Computed values

reaction Ni(tmeda)Cl2* + Al(N(CH3)2)2* → Ni(tmeda)Cl* + Al(N(CH3)2)2Cl* on Al-terminated NiAl(100), tmeda: tetramethylethylenediamine by optB88-vdW//rev-vdW-DF2 (remark: the same calculation in rev-vdW-DF2 missed its lab check; the barrier may be far too high, as the path may not begin at the reactant's lowest pose) => reaction barrier referenced to the separately adsorbed reactants 1.23 eV
cyclo[C(CH3)CH(O)CHCHCH]_ad + O_ad → cyclo[C(CH3)CH(O)CHCCH]_ad + OH_ad on the (100) surface of Ir by r²SCAN+rVV10//rev-vdW-DF2 (remark: the same calculation in rev-vdW-DF2 missed its lab check; the barrier may be too low, as DFT didn't follow the whole path) => reaction barrier referenced to the separately adsorbed reactants 1.34 eV
AlH(CH3)2* + CuI* -> AlH(CH3)2I* + Cu* on Al/Cu-terminated θ CuAl2 (101) by rev-vdW-DF2 (remark: this method missed its lab check) => reaction barrier referenced to the separately adsorbed reactants 0.56 eV
Mo(CH2CHCHCH2)3* + O* → Mo(CH2CHCHCH2)2* + CH2CHCH(CH2)O* on Mo(110) predosed to 9.1 O per nm², 1.75 nm² surface supercell by r²SCAN+rVV10//rev-vdW-DF2 (remark: the same calculation in rev-vdW-DF2 missed its lab check on clean surfaces' barriers; the barrier may be too high, as the path starts above the reactants' lowest state; the layer rearranges into a higher form than its reference, and a lower one may exist; only an estimate, as no saddle converged) => reaction barrier referenced to the separately adsorbed reactants 3.78 eV
reaction Ru(acac)2(CO)2* + O* → Ru(acac)2(CO)* + CO2* on Ru(10-11), acac: acetylacetonate by r²SCAN+rVV10//rev-vdW-DF2 (remark: the same calculation in rev-vdW-DF2 missed its lab check; the barrier may be far too high, as the path may not begin at the reactant's lowest pose; only an estimate, as no saddle converged) => reaction barrier referenced to the separately adsorbed reactants 1.99 eV